First-principles data

When the etch step *Re + *F → ReF(g) (the Re is an adatom, and takes F from the terrace) on (0001) surface of rhenium carrying 1.0 F per nm² on the terrace (1.05 nm² surface cell) is calculated with rev-vdW-DF2//r²SCAN+rVV10 (remark: not checked against measurements; the open-shell product is less sure), the reaction energy to the separated products is 6.33 eV and the E_des of the gaseous product is 7.38 eV.
We ran LDA on r²SCAN+rVV10 geometries on an O–H⁺ bonded proton at the (100)-plane 180° domain wall in Pca2₁ orthorhombic HfO2 (tetragonal mode preserved across the wall, polar layers in registry, charge state +1, defect at (0.25, 0.75, 0.25) in the nonpolar parent cell, 3-fold coordinated O site, one defect per 51 Å² of wall, wall motion with O remaining inside its cation tetrahedron) (remark: not checked against measurements; depends on the cell's width) and found that its intrinsic domain-wall motion barrier (no defect) for the same wall area is 0.316 eV.
We ran r²SCAN ΔSCF on r²SCAN+rVV10 geometries on a C atom (bonded to 2 H and 2 C; 3.7 Å above the adsorbate-free surface's top heavy atom; one of 3 alike) of intact adsorbed HexSH on uncovered (0001) face of ruthenium (adsorbed at a surface density of 0.99 × 10¹⁴ per cm²) (remark: its lab check passed, but had no case like this; at best metastable, as a reacted form is lower) and found that its C 1s XPS peak position on a Fermi-referenced binding-energy scale calibrated with one measured line is 284.46 eV.
When Cr on Al's site in alpha-Al2O3 (R-3c) (net spin 3 μB at charge 0 and 4 μB at charge -1) is calculated with HSE06, the configuration coordinate displacement ΔQ for the 0/-1 transition is 1.69 amu^½ Å and the largest atomic displacement between the 0 and -1 charge states is 0.19 Å.
We ran r²SCAN+rVV10 on an MFM capacitor at V = 0 (film: Pca21 HfO2 (001), both electrodes: VN (111) with N termination) (8 cation planes thick, rock-salt VN strained to fit the film, abrupt single-domain model, polarization counted from cubic fluorite, at the interface that the polarization points away from) (remark: not checked against measurements; an electrode reconstructed; the film reconstructed here) and found that its O(film)–V(electrode) contacts per unit interface area is 7.6 per nm², its shortest contact distance between film O and electrode V atoms is 1.73 Å, its average O–V contact length (O in the film, V in the electrode) is 1.88 Å, its Hf(film)–N(electrode) contacts per unit interface area is 2.5 per nm², its d_min(Hf_film–N_electrode) is 2.23 Å and its mean contact distance between the film's hafnium and the electrode's nitrogen atoms is 2.33 Å.
When a surface In atom (bonded to 5 O, and to O of the adsorbate; 1.7 Å below the adsorbate-free surface's top heavy atom; one of 3 alike) beside the adsorbed product of the step OH* + MeSO3H → O3SMe* + H2O on hydroxylated bixbyite In2O3(111) surface with 3.4 bridging OH groups per nm² (adsorbed at a surface density of 0.56 × 10¹⁴ per cm²) is calculated with r²SCAN ΔSCF on r²SCAN+rVV10 geometries (remark: its lab check passed, but had no case like this; its calibration, in a metal, may not carry over; the product may have lower forms), the In 3d5/2 binding energy (referenced to the vacuum level of the adsorbate-free surface, calibrated to one measured line) is 448.62 eV.
When NH overlayer on HfN(100) with both Hf and N exposed (surface cell area 1.03 nm²) is calculated with r²SCAN+rVV10//rev-vdW-DF2 (remark: not checked against measurements; the program warned about an electronic state), the mean formation energy per adsorbate at 1.0 per nm², against NH3(g) and H2(g) is -0.35 eV.
When the initial uptake of MoCl5 after the inhibitor bis(dimethylamino)dimethylsilane (100 Pa; a full layer wherever it stays) on amorphous Si3N4 with 4.3 NH2 and 4.3 NH per nm² versus amorphous SiO2 with 4.1 OH per nm² (precursor at 10 Pa) is calculated with transition-state theory on HSE06-D3(BJ)//r²SCAN+rVV10 (no better than guessing on published processes) (remark: r2SCAN+rVV10 missed its lab check on sticking probabilities; first steps on ideal surfaces, not a film's selectivity; one patch of a glass that a learned potential made; the slab has a lower form; this approach missed its lab check on selectivity), the log10 of the Si3N4/SiO2 uptake rate ratio at 250 °C is 8.8.
When a V_O–2H complex near the a-Al2O3/bixbyite In2O3(001) interface (in the amorphous Al2O3, 5.2 Å away from interface 1) is calculated with r²SCAN (remark: one site in one model; a nearby site is lower; a lower state of another sort isn't counted; a lower structure may be missing; the passivant doesn't stay bonded at the defect; binding against interstitial H probably comes from the glass's unlike sites, not an attraction; includes a wider rearrangement of the stack; not checked against measurements), the binding energy (positive if bound) relative to 2 separate atoms of interstitial H 4.9 Å into the amorphous Al2O3 (Fermi level at mid-gap of bixbyite In2O3) is 1.16 eV.
We ran DLPNO-CCSD(T)/CBS//B3LYP-D4 plus ωB97M-V/SMD solvation on the aqueous cleavage of the Si-Cl bond of SiH2(SiH3)-Cl (a cluster model of silicon after a halogen's etch) by OH⁻ (3 further explicit waters, etchant at 1 mol/L, direct path with no adduct) (remark: this method missed its lab check; no saddle was found, so a constrained structure stands in for it; in ωB97M-V/SMD it lies below a neighboring minimum, so is no barrier from that side) and found that its ΔG_TS vs. isolated reactants (Si–O formation + Si–Cl scission + H transfer, T = 25 °C) is 31.2 kJ/mol.
When a Ga atom (neighbours O at 1.80, 1.82 and 1.83 Å; H at 1.74 Å; nearest metal Ga at 3.05 Å; 1.74 Å from the defect) at an O vacancy holding one H (charge 0; as H on metal; the missing O was bonded to 3 Ga; nearest metals Ga at 1.9 Å, Ga at 1.9 Å, Ga at 2.0 Å, Ga at 3.3 Å and Ga at 3.3 Å) in amorphous In-Ga-Zn oxide (In:Ga:Zn = 1:3:2) is calculated with r²SCAN (remark: not checked against measurements; a learned potential made the glass; it may ionize in a larger cell; this method's Ga and In couplings were 30 to 70% too small in two measured radicals; the isotropic part lacks core polarization; this form is never the stable one in HSE06), the A_iso(⁶⁹Ga) is 193 MHz, the ⁶⁹Ga principal HFCC (smallest in magnitude) is 181 MHz, the principal value of A(⁶⁹Ga) with the second-largest magnitude is 183 MHz and the ⁶⁹Ga HFC tensor principal value of greatest magnitude is 215 MHz.
When an O atom (bonded to 2 In and 1 Zn; 3.11 Å from the defect) at interstitial H (charge -1; as a hydroxyl; nearest metals Ga at 2.4 Å, In at 2.5 Å, Zn at 2.6 Å, In at 2.6 Å and Ga at 3.5 Å) in a-InGaZnO4 obtained at a quenching rate of 3 K ps⁻¹ is calculated with HSE06 on r²SCAN geometries (remark: such values missed their lab check; a learned potential made the glass; metals trap two of the electrons, and in HSE06 such forms are almost never as stable as charge +1; includes a lasting rearrangement of the glass), the C_Q(¹⁷O) is 3.20 MHz.
We ran r²SCAN on r²SCAN+rVV10 geometries on an S atom (bonded to 2 Si of the surface) of adsorbed atomic S on H-terminated Si(100)-(2×1) (one H per dimer atom) (adsorbed at a surface density of 0.85 × 10¹⁴ per cm²) (remark: a bond of the surface opens) and found that its Bader charge on S in the ground state is -1.30 e, its final-state Bader charge of S, including the core-hole charge is -0.78 e and its Bader electrons gained by the adsorbate upon core-hole creation (overestimates the charge transfer) is 0.48.
We ran transition-state theory on r²SCAN+rVV10 on the reaction O-H* + Mo(cht)(CO)3 → O-Mo(CO)3(cht·H)* (Mo(cht)(CO)3 = tricarbonyl(cycloheptatriene)molybdenum) at a full inhibitor layer of acetic acid (bound by AcOH + OH* → C2H3O2* + H2O; 3.4 per nm²), less one molecule per cell, on amorphous SiO2 with 4.1×10¹⁴ OH/cm² (1.45 nm² periodic slab, gas held at 10 Pa) (remark: not checked against measurements; one patch of a glass that a learned potential made; the slab has a lower form; with estimated vibrations) and found that its Arrhenius activation energy for reaction from the adsorbed state (250 °C) is 1.04 eV, its log10(A / s⁻¹) for the reaction from the adsorbed state at 250 °C is 11.6, its log10 of the rate constant from the adsorbed state in s⁻¹ at 250 °C is 1.6, its log10 k_r (reverse reaction, k_r in s⁻¹) at 250 °C is 5.6 and its base-10 logarithm of the per-site forward rate in s⁻¹ at 250 °C, assuming no reverse reaction is -5.8.
We ran CCSD(T)//ωB97M-V on the gas-phase reaction Ir(hfac)(CO)2 + H2 → IrH(CO)2 + Hhfac (hfac: hexafluoroacetylacetonato) (remark: not checked against measurements; the saddle lies below the separated products; oxidative addition wasn't searched) and found that its ΔH‡ (298 K), one step, relative to separated reactants is 116.2 kJ/mol.
When the oxidation of the Si–H bond in SiH2F-H by HO2⁻ in water (3 extra explicit H2O, [etchant] = 1 M, multistep oxidation pathway) is calculated with r²SCAN-D4/SMD//B3LYP-D4 (remark: this method missed its lab check; in ωB97M-V/SMD it lies below a neighboring minimum, so is no barrier from that side), the ΔG_TS1 relative to the sum of the isolated reactants (Si–O bond making, T = 25 °C) is 19.4 kJ/mol.
We ran PBEsol on Cl substituting for Sc at the coincidence interface of Al3Sc(111) with O-terminated α-quartz SiO2(0001) (one solute atom per 0.87 nm², matched at 3:4 surface cells, rotated by 30°, SiO2 strained by 1.7% and 1.7%) (remark: not checked against measurements; an idealized interface, with no sites tried inside the SiO2; the partner has distorted; a lower structure may exist; the solute relaxes over 1 Å off that site) and found that its solute binding energy at the most stable site relative to a substitutional site in bulk Al3Sc, negative if bound is -3.24 eV.
We ran ωB97M-V//ωB97X-D3(BJ) on gaseous SiOCl2 (name: dichlorooxosilicon) (remark: not checked against measurements) and found that its electron affinity at the fixed neutral geometry is 0.30 eV, its adiabatic electron affinity is 1.75 eV and its anion VDE is 3.03 eV.
We ran transition-state theory on ωB97M-V//r²SCAN+rVV10 on pyridine adsorbed on amorphous WO3 with 4.1 × 10¹⁴ OH/cm² (model of W native oxide) (1.46 nm² supercell) (remark: not checked against measurements; one patch of a glass that a learned potential made) and found that its activation energy for molecular desorption from the Arrhenius equation at 250 °C is 1.03 eV, its log10[k_des,mol (s⁻¹)] at 150 °C is 5.1, its log10[k_des,mol (s⁻¹)] at 250 °C is 7.4, its log10[k_des,mol (s⁻¹)] at 350 °C is 9.0 and its log10[k_des,mol (s⁻¹)] at 450 °C is 10.1.
When the reaction Si-CH3 + HBr → Si-Br + CH4 of one molecule with one Si-CH3 bond in organosilicate glass (SiCOH) with two methyl groups to three Si (modelled as Si27C18O45H54) (at one 1.83 Å bond picked as typical, with the attacked Si bonded to 3 O and 1 C, and the leaving C to 3 H and 1 Si at angles of 109°, 110° and 113° to the bond) is calculated with transition-state theory on r²SCAN+rVV10 (remark: not checked against measurements; the glass is a bond-switching model; other bonds change too; no tunnelling or back reaction), the common logarithm of the preexponential factor A in s⁻¹ (T = 25 °C, zero-point contribution included) is 11.8, the common logarithm of the rate constant in s⁻¹ at T = 400 °C, given a molecule neighboring the bond is -2.9, the log10 of the rate in s⁻¹, normalized per bond, at the equilibrium gas loading for 1 bar and 400 °C is -7.3, the common logarithm of the preexponential factor A in s⁻¹ (T = 400 °C, zero-point contribution included) is 12.0, the common logarithm of the rate constant in s⁻¹ at T = 900 °C, given a molecule neighboring the bond is 3.5 and the log10 of the rate in s⁻¹, normalized per bond, at the equilibrium gas loading for 1 bar and 900 °C is -2.0.
We ran r²SCAN+rVV10 on bis(ethylcyclopentadienyl)ruthenium adsorbed on a full inhibitor layer of butanal (bound by butanal + H* → C4H9O*; 3.0 per nm²) on hydroxylated m-ZrO2(-111) with 4.5 × 10¹⁴ bridging OH/cm² (1.33 nm² supercell) and found that its minimum interatomic distance between C of the adsorbed molecule and H of the inhibitor layer is 2.13 Å, its z-position of the precursor Ru relative to the top heavy atom of the undisturbed layer is 0.3 Å and its adsorbate net charge from Bader analysis is 0.05 e.
We ran PBEsol on hafnia (P21/c, monoclinic) (baddeleyite phase, a < b < c, β = 100°, under hydrostatic tensile stress) (remark: past the peak, where the crystal may have given way) and found that its hydrostatic tensile stress at a mean linear strain of 3.2% is 13.6 GPa.
We ran r²SCAN+rVV10 on the reaction Ti-O + H2 → Ti-H + H-O of one molecule with one Ti-O bond in non-crystalline TiO2 (in the reaction product formed at one typical 1.92 Å bond, where the attacked Ti had 6 O ligands and the departing O bound 3 Ti at 97° and 155° to that bond) (remark: a learned potential made the glass; reducing the cations instead may be far more favourable; the attacked bond doesn't fully break) and found that its distance between the attacked Ti and the leaving O is 2.06 Å, its Ti–H distance (attacked atom to the molecule's attacking atom) is 1.69 Å, its distance d(H–H) between the molecule's attacking atom and the atom being transferred is 3.11 Å and its leaving O–transferred H separation is 0.98 Å.
We ran r²SCAN on interstitial O in a non-crystalline In-Ga-Zn mixed oxide (In:Ga:Zn = 2:1:2 by moles of metal) (site of a peroxide dumbbell at defect charge 0, one O lying 2.05 Å from Ga and 2.24 Å from In, its partner 1.91 Å from Ga and 2.21 Å from In) (remark: a learned potential made the glass; not checked against measurements, and a related check on crystals missed; a single hole may be bound too weakly; one site in one model) and found that its (-/0) defect level below the bottom of the conduction band is 0.50 eV, its (2-/-) defect level below the bottom of the conduction band is 0.53 eV, its (-/0) defect level above the top of the valence band is 0.79 eV and its (2-/-) defect level above the top of the valence band is 0.77 eV.